{"formula": "Si₄₄N₆₂H₂₆ model of a-SiN:H with 20% hydrogen content", "case": "one H2O molecule, at one cell's bottleneck, in a ring of 9 Si and 9 N atoms, centred 1.7 Å from the nearest atom of the undisturbed glass, closest contact H to H 1.36 Å, at the transition state", "xc": "r2SCAN+rVV10", "remark": "the glass is a bond-switching model; for the intact gas, which may also react with the glass", "Bader charge of the molecule [e]": -0.06, "longest bond length in the molecule [Å]": 0.992, "largest displacement of an atom of the glass [Å]": 1.01, "strain energy of the glass [eV]": 0.56}